First-principles data

formula & space group & case & method & remark & result \\
\hline
perovskite SrTiO3 & - & (001) film at -3% biaxial strain, space group I4cm, pseudocubic axes a ≤ b & DFT-PBEsol & not checked against measurements & lattice parameter a 3.776 angstrom; cell parameter along the b axis 3.776 angstrom; cell parameter along the c axis 4.033 angstrom; cell volume divided by the number of formula units 57.50 Å3; mean bridging-anion bond angle between neighbouring octahedra 167.0 degrees \\
hexagonal ruthenium metal & P63/mmc & F_{i} migration & DFT-r2SCAN & not checked against measurements; reaching this path from the most stable site may cost more & [001] migration barrier ΔE_mig without zero-point vibrational energy (ZPVE) 0.56 eV; E_m along [001] (with ZPE) 0.54 eV \\
a free-standing (112) film of 8 cation layers cut from tetragonal (P42/nmc) Hf0.5Zr0.5O2 & - & indexed on a 3.6 × 3.6 × 5.2 Å cell, Hf and Zr in alternate planes, with 3 NH3 taken up on each face per 37 Å² cell & r2SCAN+rVV10 & not checked against measurements; it may have no barrier to the lower form; only metastable & bond length averaged over cation layer 1 as counted from each of the two surfaces 2.118 angstrom; bond length averaged over cation layer 2 as counted from each of the two surfaces 2.140 angstrom; bond length averaged over cation layer 3 as counted from each of the two surfaces 2.153 angstrom; bond length averaged over cation layer 4 as counted from each of the two surfaces 2.143 angstrom \\
a-InGaZnO (In:Ga:Zn = 10:1:1) & - & In atom (bonded to 6 O; 3.86 Å from the defect) at an O vacancy (charge +2; the missing O was bonded to 3 In; nearest metals In at 1.7 Å, In at 2.3 Å, In at 2.4 Å, In at 3.1 Å and In at 3.3 Å) & DFT-r2SCAN & such values missed their lab check, which had only other elements; a learned potential made the glass; includes a lasting rearrangement of the glass; the sign means little, as η is near 1 & ¹¹⁵In NQCC (C_Q) -172 MHz; EFG tensor asymmetry 0.99 \\